Compound & Space group & Functional & Result \\
\hline
HfTi4N5 & I4/m & r²SCAN & V/N 10 Å³ per atom \\
CrRhF6 & R32 & r2SCAN+U & B0 57 GPa \\
KMgBr3 & Cmcm & r2SCAN+rVV10 & B0 29 GPa \\
Ti2CBr2 & P-3m1 & r2SCAN+D4 & V/N 17 Å³ per atom \\